HSE run on Ge3Sn2SeTe4 [Imm2], +3% biaxial strain in the (001) plane finished: calculated band gap = 0.35 eV
HSE run on orthorhombic Sn6TeSe [No. 25], (010) biaxial strain, ε = +1.6% finished: calculated band gap = 0.00 eV
LDA (VWN) run on trigonal GaAl2Bi3 [No. 156] finished: calculated band gap = 0.00 eV
HSE run on tetragonal Co2Ni2GeSi [No. 99], in the unit cell of Pt2Ni2GeSi finished: calculated band gap = 0.00 eV
HSE run on orthorhombic Na2Pd3O4 [No. 71] finished: calculated band gap = 1.97 eV
DFT-LDA run on orthorhombic GaIn5As3Sb3 [No. 25], +2.4% uniaxial strain parallel to [100] (remark: doubtful: the gap is so narrow that the bands may be crossed or inverted) finished: calculated band gap = 0.02 eV
r²SCAN run on tetragonal BeMgO2 [No. 122] finished: calculated band gap = 5.55 eV
TASK run on trigonal Ru6PtNi2 [No. 164], P = 1.5 GPa finished: calculated band gap = 0.00 eV
HSE run on trigonal TlCdCrCl6 [No. 149] finished: calculated band gap = 3.34 eV
SCAN0 run on trigonal KZnCoH6 [No. 149], P = 5 GPa finished: calculated band gap = 4.10 eV
GW (G0W0 from r2SCAN) run on tetragonal Na2ZnSnSe4 [No. 121], P = 2 GPa finished: calculated band gap = 2.86 eV
GW (G0W0 from HSE06) run on orthorhombic MgCdSi2As4 [No. 42] finished: calculated band gap = 0.88 eV